Compound	Space group	Method	Result
PdNa2H4	I4/mmm	DFT-HSE06	calculated widest DOS gap near the Fermi level E_F 3.475 eV; calculated E_LUMO − E_HOMO 3.475 eV
Ga11AlCr2Ti2	Fmm2	MACE-MPA-0 (machine-learned potential)	enthalpy of formation -0.18 eV per atom